Relaxed structures from a DFT study of a Si vacancy near the interface of HfO2 on Si(001)

They can include metastable forms and reference structures, such as a clean host or a free molecule. Learned potentials proposed many of the starting structures, and made any amorphous part.

A periodic cell (H4Hf39O90Si103), relaxed in r2SCAN:
236
Lattice="10.8885 0 0 0 10.8885 0 -0.3885 -0.5417 31.6355" pbc="T T T"
O 1.338 9.344 0.206
O 1.206 4.157 0.306
Si 7.659 8.402 0.424
Si 0.165 10.473 0.434
Si 5.392 10.727 0.479
Si 2.413 3.074 0.575
Si 5.851 4.952 0.75
Si 10.867 5.182 0.675
Si 2.393 8.207 0.734
Si 7.452 3.135 0.799
Si 1.236 1.314 1.708
Si 9.331 9.505 1.771
Si 6.553 1.304 1.949
Si 6.722 6.784 1.913
Si 3.948 9.492 1.904
Si 9.306 4.018 1.958
Si 3.99 4.098 1.967
Si 1.127 6.74 2.015
Si 2.559 0.007 3.192
Si 10.718 2.596 3.183
Si 8.024 -0.035 3.264
Si 5.233 2.658 3.344
Si 2.589 5.434 3.311
Si 8.06 5.463 3.337
Si 5.311 8.112 3.255
Si 10.614 8.147 3.257
Si 1.155 9.531 4.541
Si 1.182 3.998 4.56
Si 6.642 4.069 4.641
Si 3.935 6.807 4.646
Si 3.885 1.292 4.652
Si 9.356 1.376 4.665
Si 9.375 6.787 4.723
Si 6.686 9.407 4.666
Si 2.555 8.194 5.917
Si 10.675 -0.06 5.962
Si 5.326 -0.042 5.954
Si 2.496 2.651 5.955
Si 5.241 5.38 6.003
Si 10.793 5.421 5.978
Si 8.048 2.844 6.092
Si 7.948 7.963 6.163
Si 1.146 1.31 7.302
Si 6.659 1.363 7.316
Si 3.848 4.012 7.301
Si 1.26 6.805 7.299
Si 3.94 9.498 7.284
Si 9.338 9.452 7.347
Si 9.43 4.307 7.532
Si 6.579 6.463 7.605
Si 2.563 -0.028 8.636
Si 5.26 2.711 8.648
Si 7.994 -0.031 8.677
Si 10.741 2.729 8.682
Si 2.562 5.417 8.689
Si 5.238 8.088 8.678
Si 10.746 8.111 8.662
Si 6.606 4.367 9.661
Si 9.421 6.506 9.747
Si 3.916 1.309 10
Si 9.339 1.393 9.996
Si 6.625 9.445 10.002
Si 1.2 9.523 9.989
Si 1.24 4.016 10.063
Si 3.876 6.805 10.072
Si 7.975 2.934 11.149
Si 7.996 7.922 11.177
Si 10.731 0.012 11.319
Si 5.285 5.407 11.324
Si 5.263 -0.048 11.357
Si 2.584 2.642 11.402
Si -0.135 5.405 11.36
Si 2.53 8.19 11.383
Si 6.605 1.513 12.502
Si 9.346 9.409 12.467
Si 3.957 4.025 12.704
Si 9.355 4.077 12.721
Si 6.643 6.714 12.734
Si 1.237 6.776 12.715
Si 1.193 1.316 12.776
Si 3.896 9.502 12.774
Si 7.989 0.041 13.667
Si 10.675 8.149 13.929
Si -0.142 2.73 14.115
Si 5.3 2.695 14.098
Si 2.654 5.41 14.065
Si 5.247 8.085 14.088
Si 2.547 -0.025 14.18
Si 8.002 5.372 14.163
Si 6.686 9.631 15.079
Si 9.238 1.282 15.212
Si 9.457 6.773 15.388
Si 1.119 9.417 15.399
Si 3.972 1.319 15.536
Si 1.3 4.094 15.482
Si 6.615 4.022 15.579
Si 3.945 6.725 15.595
Si 8.105 8.371 16.385
Si 10.328 -0.284 16.525
Si 1.998 7.618 16.619
Si 5.554 -0.009 16.717
Si 7.704 2.268 16.723
Si 0.337 5.874 16.692
Si 2.912 2.974 16.867
Si 5.156 5.209 17.076
O 9.174 9.496 17.171
O 6.651 1.102 17.292
O 6.954 7.707 17.281
O 4.028 4.037 17.54
H 8.452 2.783 17.897
O 5.005 9.902 17.937
O 10.585 0.44 17.986
H 2.185 8.057 18.021
O -0.012 5.427 18.207
O 2.355 2.331 18.266
O 5.75 5.769 18.502
Hf 5.972 8.01 19.01
Hf 9.228 10.236 19.281
Hf 0.995 1.404 19.438
O 7.716 8.987 19.392
O 1.668 10.3 19.522
O 3.906 7.894 19.564
Hf 3.674 10.007 19.684
O 10.574 2.846 19.768
O 8.581 6.16 19.838
O 8.08 0.896 19.865
O 4.328 1.068 19.918
Hf 10.117 4.867 19.949
O 5.969 3.022 20.019
Hf 3.936 3.175 20.196
O 10.108 8.754 20.294
Hf 6.825 4.965 20.428
O 2.473 4.565 20.476
O 8.502 3.784 20.634
O 5.483 9.732 20.606
O 6.513 7.135 20.724
O 10.484 0.386 20.761
Hf 6.244 0.897 20.76
O 4.809 5.068 21.036
O 2.082 1.975 21.052
Hf 3.334 6.624 21.126
Hf 8.376 7.858 21.16
Hf 9.207 2.017 21.36
O 0.336 5.284 21.536
Hf 0.853 9.588 21.465
O 1.515 7.654 21.573
O 2.946 10.08 21.617
O 7.609 9.908 21.885
O 7.311 1.945 22.166
O 4.042 2.887 22.23
Hf 1.656 3.816 22.274
O 4.417 7.675 22.32
O 9.133 6.366 22.415
O -0.231 2.827 22.549
O 6.896 4.964 22.479
O 5.241 0.478 22.635
Hf 3.194 0.873 22.735
Hf 5.691 9.122 22.748
O 10.181 8.75 22.847
O 3.034 5.439 22.929
Hf 0.156 6.773 22.996
Hf 5.02 4.535 23.215
O 7.406 7.973 23.242
O 1.074 -0.239 23.254
O 9.215 0.774 23.397
O 2.033 2.265 23.672
Hf 8.615 9.76 23.714
Hf 7.829 6.02 24.015
Hf 0.204 1.484 24.084
Hf 6.789 1.5 24.08
O 0.858 5.046 24.055
O 1.638 7.732 24.346
O 6.014 3.262 24.377
O 6.659 10.366 24.438
O 3.305 -0.249 24.486
O 5.72 5.999 24.515
O 9.93 6.663 24.838
O 4.965 8.589 24.757
Hf 2.618 5.988 24.947
O 3.665 4.233 25.096
O 8.54 4.428 25.21
Hf 1.659 9.582 25.26
O 0.245 2.862 25.541
O 5.122 1.358 25.586
O 8.858 9.619 25.704
O 0.726 0.404 25.793
O 7.991 1.519 25.763
Hf 10.507 4.805 25.767
O 7.645 7.047 25.847
Hf 4.802 10.286 25.883
Hf 5.67 7.26 26.11
Hf 4.361 2.991 26.431
O 1.405 5.65 26.542
O 3.655 6.822 26.501
Hf 9.41 7.776 26.572
O 0.35 8.713 26.734
Hf 7.785 3.294 26.844
O 3.065 9.484 26.777
O 5.923 4.189 26.902
O 6.23 9.205 27.052
Hf 8.008 -0.126 27.31
Hf 0.47 1.827 27.365
O 2.491 2.695 27.362
O 9.765 3.381 27.357
O 9.89 5.992 27.514
O 4.495 0.333 27.941
O 9.821 0.49 27.876
O 7.1 1.709 28.021
Hf 2.309 6.648 28.118
O 6.109 6.74 28.138
O 8.895 8.895 28.222
O 1.431 0.215 28.558
O 7.819 4.332 28.744
O 3.66 5.29 28.712
Hf -0.074 9.718 28.707
O 4.721 2.952 28.775
Hf 3.123 9.921 28.776
Hf 5.843 4.887 28.893
Hf 10.066 4.62 29.029
O 1.649 8.45 28.996
O 0.511 2.966 29.106
O 6.949 -0.434 29.188
Hf 2.486 3.615 29.183
O 1.181 5.356 29.186
Hf 6.395 8.488 29.201
Hf 5.636 1.167 29.289
O 4.418 8.503 29.299
O 7.527 7.392 30.53
O 10.218 10.213 30.544
O 4.5 0.035 30.716
O 2.771 2.433 30.768
O 5.397 4.829 30.822
O 9.776 5.1 30.933
H 7.265 2.228 30.958
H 2.636 6.973 31.21
O 6.115 9.037 31.624

A periodic cell (H4Hf39O90Si103), relaxed in r2SCAN:
236
Lattice="10.8885 0 0 0 10.8885 0 -0.3885 -0.5417 31.6355" pbc="T T T"
O 1.329 9.328 0.203
O 1.187 4.134 0.3
Si 7.631 8.373 0.412
Si 0.16 10.461 0.431
Si 5.367 10.708 0.46
Si 2.4 3.059 0.568
Si 10.865 5.176 0.674
Si 2.394 8.201 0.736
Si 7.441 3.152 0.787
Si 5.824 4.96 0.755
Si 1.226 1.303 1.712
Si 9.319 9.461 1.733
Si 6.539 1.305 1.906
Si 6.682 6.794 1.934
Si 3.933 9.493 1.916
Si 9.298 4.021 1.957
Si 3.97 4.086 1.961
Si 1.139 6.724 2.013
Si 2.55 0.006 3.207
Si 10.709 2.591 3.185
Si 10.617 8.13 3.238
Si 8.006 10.821 3.193
Si 5.219 2.644 3.323
Si 2.59 5.42 3.322
Si 8.036 5.46 3.329
Si 5.281 8.129 3.294
Si 1.153 9.508 4.541
Si 9.333 1.295 4.596
Si 1.177 3.997 4.577
Si 6.623 4.051 4.623
Si 3.881 1.299 4.665
Si 3.929 6.782 4.679
Si 9.36 6.789 4.698
Si 6.661 9.479 4.669
Si 10.683 -0.065 5.946
Si 2.524 8.162 5.941
Si 5.299 0.011 6.032
Si 2.524 2.668 5.979
Si 7.989 2.69 5.982
Si 5.276 5.382 6.034
Si 10.735 5.392 5.965
Si 7.964 8.051 6.092
Si 1.191 1.273 7.29
Si 9.383 4.021 7.339
Si 1.168 6.794 7.308
Si 3.939 9.463 7.303
Si 9.314 9.505 7.349
Si 3.865 4.043 7.362
Si 6.593 1.469 7.464
Si 6.672 6.577 7.521
Si 2.563 -0.066 8.632
Si 10.769 2.658 8.632
Si 7.966 0.005 8.707
Si 2.502 5.434 8.67
Si 5.276 8.081 8.678
Si 10.688 8.136 8.673
Si 5.204 2.894 8.92
Si 8.074 5.118 8.98
Si 3.849 1.323 10.015
Si 9.365 1.394 9.997
Si 1.174 4.039 10.042
Si 3.911 6.733 10.021
Si 1.2 9.493 9.99
Si 6.596 9.485 10.032
Si 9.387 6.735 10.051
Si 8.047 3.068 11.057
Si 5.248 5.147 11.155
Si 10.731 -0.007 11.34
Si 7.935 8.055 11.346
Si 5.245 0.01 11.364
Si 2.491 2.639 11.406
Si -0.111 5.445 11.432
Si 2.575 8.158 11.371
Si 6.625 1.617 12.431
Si 6.589 6.577 12.645
Si 9.32 9.495 12.569
Si 3.898 4.006 12.69
Si 9.384 4.082 12.746
Si 1.268 6.804 12.749
Si 1.166 1.296 12.802
Si 3.907 9.504 12.763
Si 7.967 0.146 13.692
Si 5.235 8.024 14.037
Si 10.676 8.172 13.954
Si -0.138 2.725 14.144
Si 5.284 2.706 14.07
Si 2.659 5.422 14.085
Si 2.549 -0.038 14.184
Si 7.987 5.36 14.155
Si 6.674 9.614 15.022
Si 9.224 1.328 15.261
Si 9.445 6.773 15.38
Si 1.119 9.428 15.426
Si 3.978 1.316 15.521
Si 1.308 4.092 15.49
Si 6.591 4.018 15.571
Si 3.944 6.729 15.606
Si 8.097 8.383 16.366
Si 10.315 -0.273 16.531
Si 1.988 7.613 16.628
Si 5.54 -0.04 16.693
Si 0.324 5.868 16.689
Si 7.669 2.277 16.752
Si 2.919 2.969 16.868
Si 5.155 5.209 17.077
O 9.158 9.505 17.163
O 6.646 1.061 17.273
O 6.932 7.733 17.255
O 4.031 4.033 17.551
O 4.989 9.886 17.923
O 10.574 0.437 17.997
H 8.357 2.813 17.953
H 2.187 8.02 18.038
O -0.022 5.419 18.203
O 2.354 2.319 18.26
O 5.76 5.771 18.498
Hf 5.973 8.005 19.005
Hf 9.222 10.231 19.286
Hf 0.995 1.399 19.44
O 7.719 8.973 19.386
O 1.668 10.296 19.52
O 3.908 7.891 19.566
Hf 3.675 10.004 19.681
O 10.573 2.841 19.769
O 8.579 6.152 19.836
O 8.076 0.892 19.867
O 4.327 1.065 19.912
O 5.971 3.017 20.019
Hf 10.116 4.861 19.952
Hf 3.935 3.172 20.195
O 10.108 8.749 20.295
Hf 6.828 4.961 20.431
O 2.473 4.561 20.475
O 8.504 3.778 20.642
O 5.489 9.732 20.599
O 6.513 7.13 20.724
O 10.483 0.381 20.763
Hf 6.24 0.9 20.761
O 4.81 5.064 21.033
O 2.082 1.973 21.052
Hf 3.337 6.622 21.128
Hf 8.375 7.852 21.161
Hf 9.208 2.011 21.366
O 0.339 5.28 21.537
Hf 0.854 9.584 21.465
O 1.518 7.649 21.573
O 2.948 10.075 21.614
O 7.621 9.893 21.88
O 7.311 1.939 22.172
O 4.044 2.883 22.228
Hf 1.658 3.813 22.275
O 4.419 7.673 22.321
O 9.136 6.361 22.415
O 6.897 4.956 22.481
O 5.24 0.471 22.632
O -0.229 2.824 22.55
Hf 3.193 0.867 22.736
Hf 5.697 9.119 22.746
O 3.036 5.436 22.929
O 10.189 8.746 22.851
Hf 0.159 6.77 22.997
O 1.079 -0.236 23.249
Hf 5.019 4.53 23.215
O 7.41 7.966 23.243
O 9.218 0.77 23.4
O 2.036 2.264 23.672
Hf 8.619 9.755 23.716
Hf 7.835 6.013 24.016
Hf 0.207 1.482 24.085
Hf 6.792 1.493 24.088
O 0.862 5.043 24.057
O 1.641 7.73 24.347
O 6 3.252 24.383
O 6.668 10.36 24.427
O 3.306 -0.252 24.488
O 5.726 5.992 24.515
O 9.935 6.658 24.84
O 4.971 8.588 24.755
Hf 2.619 5.988 24.95
O 3.667 4.234 25.095
O 8.544 4.421 25.217
Hf 1.663 9.577 25.267
O 0.251 2.86 25.544
O 5.129 1.346 25.594
O 8.86 9.615 25.707
O 0.728 0.401 25.792
O 7.992 1.514 25.77
Hf 10.514 4.803 25.771
O 7.652 7.044 25.844
Hf 4.795 10.277 25.89
Hf 5.676 7.255 26.104
Hf 4.373 2.991 26.423
O 1.412 5.654 26.548
O 3.661 6.824 26.497
Hf 9.414 7.771 26.575
O 0.353 8.71 26.735
O 3.062 9.488 26.785
Hf 7.796 3.286 26.855
O 5.935 4.179 26.908
O 6.231 9.198 27.053
Hf 8.013 -0.137 27.319
Hf 0.479 1.823 27.366
O 2.506 2.691 27.36
O 9.775 3.38 27.362
O 9.895 5.99 27.517
O 4.501 0.323 27.948
O 9.825 0.489 27.875
O 7.104 1.697 28.03
Hf 2.331 6.656 28.124
O 6.118 6.727 28.126
O 8.901 8.893 28.224
O 1.437 0.214 28.557
O 3.675 5.283 28.701
Hf -0.067 9.715 28.706
O 4.733 2.945 28.785
O 7.827 4.322 28.752
Hf 3.129 9.924 28.803
Hf 5.855 4.881 28.9
Hf 10.085 4.621 29.032
O 1.649 8.454 29.004
O 0.526 2.968 29.104
O 6.944 -0.451 29.197
Hf 2.501 3.611 29.179
O 1.198 5.359 29.19
Hf 6.375 8.472 29.195
Hf 5.642 1.159 29.293
O 4.394 8.455 29.266
O 7.484 7.35 30.52
O 10.224 10.216 30.541
O 4.452 -0.019 30.681
O 2.769 2.423 30.766
O 5.382 4.84 30.826
H 7.253 2.263 30.941
O 9.78 5.106 30.933
H 2.652 6.978 31.213
O 6.092 9.017 31.609

A periodic cell (H4Hf39O90Si103), relaxed in r2SCAN:
236
Lattice="10.8885 0 0 0 10.8885 0 -0.3885 -0.5417 31.6355" pbc="T T T"
O 1.316 9.326 0.159
O 1.177 4.122 0.271
Si 7.622 8.363 0.377
Si 0.153 10.464 0.399
Si 5.348 10.696 0.422
Si 2.399 3.057 0.535
Si 10.858 5.166 0.649
Si 7.438 3.162 0.739
Si 5.82 4.959 0.723
Si 2.384 8.201 0.687
Si 1.234 1.294 1.679
Si 9.314 9.458 1.683
Si 6.525 1.313 1.838
Si 9.299 4.003 1.931
Si 3.96 4.09 1.925
Si 6.678 6.783 1.901
Si 3.915 9.49 1.88
Si 1.13 6.727 1.964
Si 8 -0.051 3.108
Si 2.54 -0.002 3.19
Si 10.725 2.574 3.154
Si 5.261 8.115 3.239
Si 10.622 8.14 3.191
Si 5.197 2.631 3.268
Si 2.568 5.422 3.275
Si 8.04 5.453 3.291
Si 9.354 1.26 4.538
Si 1.185 3.987 4.547
Si 6.606 4.033 4.546
Si 1.143 9.503 4.532
Si 6.648 9.498 4.547
Si 3.866 1.299 4.639
Si 3.88 6.799 4.627
Si 9.379 6.794 4.638
Si 5.288 -0.041 5.949
Si 7.994 2.665 5.879
Si 5.255 5.392 5.927
Si 10.725 5.379 5.933
Si 10.679 -0.077 5.956
Si 2.533 2.682 5.983
Si 2.486 8.145 5.955
Si 7.972 8.119 5.957
Si 9.246 4.097 7.23
Si 1.132 1.333 7.293
Si 6.649 1.352 7.31
Si 3.928 4.054 7.336
Si 1.151 6.739 7.337
Si 6.688 6.653 7.266
Si 9.323 9.443 7.346
Si 3.917 9.47 7.279
Si 2.545 -0.032 8.649
Si 10.639 2.762 8.646
Si 5.318 8.059 8.641
Si 7.987 -0.034 8.684
Si 5.458 2.863 8.696
Si 2.555 5.412 8.697
Si 10.532 7.942 8.716
Si 3.957 1.398 9.974
Si 9.363 1.356 10.017
Si 1.158 4.052 10.041
Si 7.056 4.465 9.957
Si 3.947 6.772 10.043
Si 1.141 9.423 9.967
Si 6.602 9.473 10.025
Si 9.041 6.452 10.094
Si -0.123 -0.018 11.326
Si 8.069 2.82 11.338
Si 5.23 -0.014 11.358
Si 2.562 2.688 11.376
Si 5.389 5.444 11.365
Si 10.689 5.394 11.437
Si 7.92 8.069 11.397
Si 2.556 8.152 11.357
Si 6.59 1.474 12.582
Si 9.361 9.489 12.576
Si 3.982 4.049 12.686
Si 1.235 6.776 12.719
Si 1.214 1.322 12.777
Si 3.88 9.505 12.773
Si 9.4 4.038 12.857
Si 6.604 6.766 12.871
Si 7.996 0.074 13.772
Si 10.693 8.155 13.963
Si 5.284 2.709 14.123
Si 2.675 5.427 14.07
Si 2.551 -0.022 14.191
Si -0.089 2.707 14.198
Si 8.001 5.376 14.222
Si 5.202 8.125 14.172
Si 6.691 9.635 15.141
Si 9.246 1.315 15.299
Si 9.471 6.774 15.418
Si 1.127 9.427 15.432
Si 1.347 4.103 15.509
Si 3.974 1.319 15.558
Si 6.601 4.029 15.613
Si 3.918 6.739 15.648
Si 8.113 8.361 16.423
Si 10.329 10.602 16.559
Si 0.344 5.868 16.713
Si 1.98 7.626 16.668
Si 5.564 0.006 16.753
Si 7.694 2.301 16.79
Si 2.928 2.975 16.896
Si 5.152 5.213 17.109
O 9.183 9.488 17.203
O 6.644 1.125 17.343
O 6.963 7.682 17.309
O 4.045 4.026 17.589
O 10.589 0.433 18.019
H 8.407 2.844 17.972
O 5.006 9.907 17.959
H 2.157 8.053 18.074
O -0.009 5.402 18.22
O 2.357 2.33 18.286
O 5.749 5.772 18.531
Hf 5.978 8.01 19.032
Hf 9.229 10.238 19.308
O 7.721 8.986 19.403
Hf 0.996 1.404 19.458
O 1.674 10.301 19.537
O 3.912 7.898 19.573
Hf 3.679 10.009 19.7
O 10.574 2.843 19.784
O 8.582 6.157 19.841
O 8.085 0.905 19.881
O 4.329 1.072 19.928
O 5.976 3.022 20.029
Hf 10.116 4.864 19.967
Hf 3.94 3.179 20.196
O 10.117 8.75 20.303
Hf 6.833 4.965 20.442
O 2.48 4.566 20.48
O 5.493 9.737 20.617
O 8.506 3.784 20.656
O 6.521 7.136 20.745
O 10.488 0.384 20.782
Hf 6.246 0.91 20.769
O 4.816 5.069 21.046
O 2.085 1.976 21.067
Hf 3.339 6.626 21.134
Hf 8.386 7.858 21.172
Hf 9.211 2.017 21.381
O 0.349 5.286 21.542
Hf 0.861 9.588 21.475
O 1.523 7.654 21.576
O 2.954 10.078 21.631
O 7.632 9.902 21.883
O 7.312 1.949 22.182
O 4.047 2.891 22.233
Hf 1.666 3.818 22.282
O 4.423 7.678 22.325
O 9.142 6.358 22.415
O 6.902 4.952 22.492
O 5.246 0.48 22.64
O -0.222 2.835 22.558
Hf 3.201 0.877 22.741
Hf 5.704 9.122 22.748
O 3.038 5.445 22.931
O 10.189 8.746 22.852
Hf 0.165 6.774 22.999
Hf 5.019 4.537 23.218
O 7.42 7.972 23.246
O 1.077 -0.235 23.259
O 9.225 0.78 23.399
O 2.044 2.269 23.681
Hf 8.626 9.765 23.717
Hf 7.841 6.017 24.017
Hf 0.213 1.49 24.088
Hf 6.789 1.497 24.094
O 0.868 5.05 24.061
O 1.642 7.739 24.344
O 5.986 3.254 24.399
O 6.678 10.363 24.427
O 3.307 -0.242 24.49
O 5.732 6 24.512
O 9.939 6.665 24.839
O 4.973 8.598 24.751
Hf 2.622 6.001 24.951
O 3.669 4.249 25.089
O 8.55 4.427 25.215
Hf 1.663 9.587 25.264
O 0.256 2.87 25.542
O 5.135 1.343 25.594
O 8.864 9.623 25.708
O 0.73 0.409 25.794
O 7.998 1.52 25.767
Hf 10.522 4.813 25.769
O 7.657 7.051 25.842
Hf 4.788 10.281 25.893
Hf 5.68 7.263 26.095
Hf 4.387 3.002 26.405
O 3.667 6.84 26.49
O 1.418 5.669 26.55
Hf 9.415 7.779 26.572
O 0.353 8.719 26.729
O 3.058 9.497 26.784
Hf 7.805 3.292 26.85
O 5.945 4.189 26.898
O 6.233 9.203 27.051
Hf 8.015 -0.132 27.316
O 2.516 2.7 27.343
Hf 0.486 1.833 27.361
O 9.782 3.389 27.359
O 9.899 5.999 27.513
O 4.502 0.326 27.941
O 9.826 0.503 27.866
O 7.103 1.702 28.024
Hf 2.347 6.676 28.124
O 6.124 6.733 28.109
O 8.905 8.904 28.218
O 1.441 0.227 28.55
O 7.832 4.326 28.744
O 3.685 5.291 28.681
Hf -0.064 9.727 28.691
O 4.74 2.952 28.77
Hf 3.128 9.937 28.808
Hf 5.865 4.891 28.885
Hf 10.1 4.631 29.022
O 1.644 8.47 29.001
O 0.54 2.981 29.093
O 6.938 -0.447 29.196
Hf 2.516 3.623 29.158
O 1.21 5.374 29.188
O 4.373 8.432 29.231
Hf 6.357 8.477 29.177
Hf 5.642 1.167 29.281
O 7.473 7.339 30.486
O 10.214 10.242 30.518
O 4.419 -0.044 30.642
O 2.778 2.423 30.74
O 5.363 4.853 30.802
H 7.258 2.285 30.893
O 9.763 5.105 30.918
H 2.656 6.988 31.168
O 6.072 9.001 31.574

A periodic cell (H4Hf39O90Si103), relaxed in r2SCAN:
236
Lattice="10.8885 0 0 0 10.8885 0 -0.3885 -0.5417 31.6355" pbc="T T T"
O 1.31 9.326 0.15
O 1.205 4.144 0.285
Si 7.642 8.395 0.393
Si 0.164 10.478 0.398
Si 5.364 10.721 0.433
Si 2.422 3.072 0.546
Si 7.46 3.19 0.726
Si 5.844 4.982 0.719
Si -0.004 5.186 0.662
Si 2.393 8.216 0.679
Si 1.249 1.304 1.672
Si 9.33 9.494 1.702
Si 6.545 1.355 1.837
Si 9.316 4.021 1.931
Si 3.997 4.111 1.925
Si 6.698 6.802 1.902
Si 3.922 9.505 1.87
Si 1.159 6.745 1.978
Si 8.019 0.011 3.112
Si 10.741 2.585 3.142
Si 2.559 0.017 3.182
Si 5.27 8.132 3.224
Si 10.64 8.159 3.196
Si 5.232 2.666 3.29
Si 2.619 5.443 3.277
Si 8.059 5.472 3.293
Si 1.23 3.988 4.503
Si 1.164 9.525 4.526
Si 6.644 9.55 4.498
Si 3.886 1.32 4.632
Si 9.365 1.315 4.568
Si 6.64 4.069 4.585
Si 9.394 6.808 4.641
Si 3.926 6.81 4.65
Si 5.291 -0.026 5.939
Si 10.708 -0.046 5.943
Si 8.02 2.719 5.939
Si 10.798 5.372 5.864
Si 2.512 8.173 5.94
Si 7.966 8.203 5.878
Si 2.547 2.689 5.974
Si 5.301 5.423 5.98
Si 1.168 1.328 7.308
Si 6.656 1.345 7.31
Si 3.923 4.062 7.336
Si 9.409 4.115 7.269
Si 1.179 6.738 7.283
Si 6.686 6.838 7.28
Si 3.906 9.507 7.293
Si 9.326 9.47 7.293
Si 2.482 -0.092 8.649
Si 8.351 5.785 8.591
Si 10.403 7.811 8.588
Si 5.275 8.137 8.645
Si 8.002 -0.044 8.682
Si 10.715 2.725 8.652
Si 5.366 2.769 8.686
Si 2.548 5.425 8.695
Si 6.861 4.276 9.939
Si 1.042 9.321 9.94
Si 3.895 1.326 9.985
Si 9.373 1.351 10.011
Si 3.944 6.779 10.036
Si 6.684 9.407 10.038
Si 1.105 4.127 10.056
Si -0.139 -0.052 11.316
Si 8.049 2.792 11.328
Si 2.525 8.129 11.348
Si 5.248 -0.053 11.383
Si 2.531 2.699 11.399
Si 5.357 5.417 11.36
Si 8.051 7.966 11.404
Si 10.615 5.513 11.463
Si 6.595 1.448 12.593
Si 9.361 9.469 12.597
Si 3.969 4.039 12.699
Si 1.238 6.759 12.747
Si 1.197 1.301 12.77
Si 9.377 4.062 12.823
Si 6.641 6.727 12.835
Si 3.866 9.477 12.766
Si 7.981 0.051 13.797
Si 10.71 8.157 13.99
Si 5.285 2.698 14.13
Si 2.675 5.399 14.1
Si 5.21 8.094 14.146
Si 2.549 -0.033 14.194
Si -0.108 2.704 14.173
Si 7.994 5.355 14.239
Si 6.676 9.606 15.145
Si 9.243 1.312 15.302
Si 9.471 6.766 15.422
Si 1.327 4.082 15.511
Si 1.137 9.425 15.459
Si 3.973 1.309 15.558
Si 6.597 4.012 15.628
Si 3.932 6.72 15.648
Si 8.111 8.351 16.435
Si 10.329 10.602 16.568
Si 0.343 5.858 16.72
Si 1.992 7.612 16.674
Si 5.556 -0.013 16.757
Si 7.69 2.284 16.8
Si 2.92 2.963 16.9
Si 5.151 5.201 17.121
O 9.177 9.488 17.206
O 6.644 1.1 17.343
O 6.969 7.666 17.327
O 4.034 4.018 17.591
O 10.583 0.433 18.03
H 8.396 2.823 17.989
O 4.999 9.895 17.966
H 2.173 8.019 18.085
O -0.006 5.401 18.229
O 2.354 2.315 18.29
O 5.744 5.76 18.544
Hf 5.976 8.005 19.043
Hf 9.227 10.236 19.316
O 7.718 8.985 19.411
Hf 0.995 1.4 19.468
O 1.673 10.297 19.545
O 3.912 7.895 19.585
Hf 3.678 10.006 19.71
O 10.576 2.842 19.793
O 8.583 6.156 19.85
O 8.086 0.905 19.889
O 4.331 1.068 19.937
O 5.977 3.019 20.036
Hf 10.118 4.863 19.976
Hf 3.942 3.175 20.208
O 10.117 8.749 20.309
O 2.483 4.564 20.488
Hf 6.833 4.962 20.45
O 5.492 9.733 20.625
O 8.507 3.782 20.664
O 10.488 0.382 20.792
Hf 6.248 0.905 20.778
O 6.522 7.133 20.754
O 2.088 1.975 21.074
O 4.818 5.066 21.058
Hf 3.34 6.624 21.144
Hf 8.388 7.856 21.178
Hf 9.213 2.015 21.39
Hf 0.861 9.586 21.484
O 0.351 5.285 21.55
O 1.525 7.653 21.584
O 2.953 10.078 21.64
O 7.632 9.904 21.889
O 7.312 1.95 22.189
O 4.05 2.889 22.244
Hf 1.667 3.817 22.291
O 4.424 7.677 22.335
O 9.144 6.358 22.423
O 6.906 4.953 22.5
O 5.249 0.478 22.648
O -0.22 2.834 22.567
Hf 3.204 0.877 22.749
Hf 5.706 9.122 22.757
O 3.04 5.444 22.939
O 10.19 8.746 22.857
Hf 0.167 6.775 23.007
Hf 5.023 4.539 23.228
O 1.078 -0.237 23.271
O 7.423 7.973 23.252
O 9.226 0.782 23.406
O 2.045 2.268 23.689
Hf 8.628 9.767 23.723
Hf 7.844 6.019 24.024
Hf 0.215 1.49 24.098
Hf 6.796 1.5 24.102
O 0.871 5.052 24.068
O 5.994 3.258 24.406
O 1.647 7.742 24.351
O 6.683 10.367 24.436
O 3.312 -0.239 24.498
O 5.736 6.004 24.52
O 9.944 6.668 24.847
O 4.978 8.603 24.759
Hf 2.627 6.005 24.957
O 3.674 4.252 25.098
O 8.556 4.431 25.222
Hf 1.669 9.59 25.272
O 5.141 1.348 25.6
O 0.26 2.873 25.55
O 8.874 9.629 25.712
O 0.739 0.413 25.805
O 8.007 1.526 25.773
Hf 10.527 4.817 25.777
O 7.662 7.056 25.848
Hf 4.796 10.287 25.901
Hf 5.686 7.269 26.103
Hf 4.395 3.007 26.414
O 3.672 6.846 26.496
O 1.422 5.673 26.555
Hf 9.421 7.784 26.579
O 0.361 8.721 26.738
O 3.067 9.501 26.793
Hf 7.813 3.3 26.859
O 5.954 4.198 26.901
O 6.242 9.212 27.056
Hf 8.023 -0.123 27.319
Hf 0.494 1.839 27.371
O 2.523 2.706 27.351
O 9.79 3.396 27.369
O 9.905 6.005 27.521
O 4.509 0.337 27.947
O 9.834 0.509 27.871
O 7.111 1.712 28.028
Hf 2.349 6.682 28.127
O 6.134 6.745 28.119
O 8.909 8.911 28.224
O 1.448 0.234 28.56
O 3.69 5.3 28.682
Hf -0.056 9.734 28.697
O 4.748 2.964 28.774
O 7.84 4.337 28.752
Hf 3.138 9.944 28.815
Hf 5.871 4.902 28.886
Hf 10.107 4.639 29.033
O 1.656 8.476 29.007
O 0.547 2.989 29.103
O 6.949 -0.433 29.2
Hf 2.523 3.633 29.165
O 1.216 5.382 29.192
O 4.393 8.453 29.249
Hf 6.377 8.49 29.186
Hf 5.649 1.178 29.287
O 7.499 7.37 30.503
O 10.216 10.256 30.52
O 4.435 -0.022 30.652
O 2.795 2.437 30.747
O 5.37 4.883 30.801
H 7.283 2.307 30.882
O 9.788 5.123 30.93
H 2.662 6.996 31.163
O 6.092 9.03 31.589
